1. monoclinic Ge2SiN4 (space group No. 9), neutral missing N atom (v_N) (site 4 of 4), 28-atom simulation cell, with respect to the elemental phases: SevenNet-l3i5 (machine-learned potential) formation energy 1.48 eV
2. trigonal Cd2SSe (space group No. 156), neutral missing Se atom (v_Se) (site 3 of 3), 36-atom simulation cell, with respect to the elemental phases: WC (remark: doubtful: it includes the strain energy of another functional's geometry) formation energy 2.45 eV
3. hexagonal Ge3C (space group No. 186), neutral missing Ge atom (v_Ge) (next to 3 C), 32-atom supercell, Ge-rich conditions: AM05 (remark: doubtful: it includes the strain energy of another functional's geometry) formation energy -0.34 eV
4. orthorhombic Li2SiO3 (space group No. 36), neutral missing Li atom (v_Li), 48-atom simulation cell, with respect to the elemental phases: PBEsol+D3 (remark: doubtful: it includes the strain energy of another functional's geometry) formation energy 5.67 eV
5. trigonal InBP2 (space group No. 156), neutral missing P atom (v_P) (4-fold site), 36-atom simulation cell, with respect to the elemental phases: r2SCAN+rVV10 formation energy -0.13 eV
6. PtCuAl4 (space group R-3m), neutral C interstitial, 24-atom cell, from the pure elements: DFT (LDA) (remark: doubtful: it includes the strain energy of another functional's geometry) formation energy 2.57 eV
7. trigonal SnW2TaSe3S5 (space group No. 156), neutral missing Se atom (v_Se) (next to 3 W), 48-atom simulation cell, with respect to the elemental phases: DFT (r2SCAN) (remark: doubtful: it includes the strain energy of another functional's geometry) formation energy 3.37 eV
8. rhombohedral BiNaS2 (space group No. 166), neutral missing Na atom (v_Na), 28-atom simulation cell, with respect to the elemental phases: DFT (LDA) (remark: doubtful: it includes the strain energy of another functional's geometry) formation energy 3.28 eV
9. galena (PbS) (space group No. 225), neutral missing S atom (v_S), 32-atom supercell, S-rich conditions: DFT-PBE formation energy 2.07 eV
10. tetragonal In4N2PAs (space group No. 121), neutral P-on-As antisite defect (P_As), 32-atom simulation cell, with respect to the elemental phases: DFT (LDA) (remark: doubtful: it includes the strain energy of another functional's geometry) formation energy -0.16 eV
11. delafossite AlAgO2 (space group No. 166), neutral missing O atom (v_O), 28-atom simulation cell, with respect to the elemental phases: SevenNet-l3i5 (machine-learned potential) formation energy 3.97 eV
12. cubic Ag2La (space group No. 227), neutral Ag-on-La antisite defect (Ag_La), 24-atom supercell, Ag-rich conditions: DFT-PBEsol formation energy -0.50 eV